Computed values

We ran HSE06 on Si incorporated on the Ga sublattice paired with Si incorporated on the Ga sublattice (Si_Ga–Si_Ga) in gallium(III) phosphide (GaP) (charge +1, spin 1/2, about C2v symmetry, nucleus: Si with 4 P at 2.28 to 2.31 Å, part of the defect and with the most spin, mean of 2 alike) (remark: the isotropic part lacks core polarization) and found that its principal ²⁹Si hyperfine value (smallest in size) is -325 MHz, its principal ²⁹Si hyperfine value (middle in size) is -333 MHz and its principal ²⁹Si hyperfine value (largest in size) is -366 MHz.